Simulation summary

According to PBEsol, NbN (I41md) ((001) biaxial strain, ε_∥ = +2.4%, ε_⊥ = 0) has a lowest optical phonon frequency at Γ (imaginary shown as negative) of 209.8 1/cm.